crystal, symmetry, system, method, remark, IP (minimum of 2 distinct values) [eV], "ionisation potential, upper of its 2 distinct values [eV]"
AlN, F-43m, "(111) surface, 20.2 Å slab, with a stepped cut in a cell of 6.18 × 6.18 Å at 60°", r2SCAN meta-GGA, may depend on the slab's thickness; may be a surface state, 4.08, 5.01